LAK predicts that AlCu (space group P63/mmc) has a N(E) within ~0.4 eV of EF of 0.202 states/eV per atom.
DFT-r2SCAN predicts that trigonal Si2CGe (space group P3m1, #156) has a N(E) within ~0.4 eV of EF of 0.181 states/eV per atom.
PET-OMAD-S (machine-learned potential) gives trigonal MoGaSi (space group P3_212, #153) an atomic volume of 14.0 Å^3/atom.
DFT-r2SCAN predicts that the C_N defect (site 2 of 4) in monoclinic HfTi2N3 (space group P2/m, #10) (16.7% C doping) has a N(E) within ~0.4 eV of EF of 0.379 states/eV per atom.
SCAN gives an isolated sheet of ordered MoSSe0.5Te0.5 (remark: doubtful) an ionization potential of 4.97 eV.
PET-OMAD-S (machine-learned potential) predicts that orthorhombic ordered In0.375Al0.5Ga0.125As (space group Amm2, #38) has a compression modulus of 61 GPa.
DFT-PBE predicts that Mg3Hg3SeS5 (space group Cm) has a density of 4.948 g/cm^3, a mean NN distance of 2.510 Å, a cell parameter a of 7.247 Å, a b lattice parameter of 12.55 Å, a unit-cell parameter c of 7.161 Å and an interaxial angle β in the conventional cell of 109.7 °.
optB86b-vdW predicts that monoclinic ordered Hf0.5Ti0.5Si (space group P2_1/m, #11) (remark: doubtful: it includes the strain energy of another functional's geometry) has a formation enthalpy of -0.78 eV per atom.